Calculated properties

compound; space group; system; method; remark; calculated band gap [eV]
tetragonal Y-Zn-Ga compound YZnGa3 (100) surface; #107; 12.5 Å slab; DFT-LDA; -; 0.0
layered LiMoO2; R-3m; (10-10) surface, 8.0 Å film; HSE12s; doubtful: the run may have ended in a false, metastable or unconverged electronic or spin state; 0.0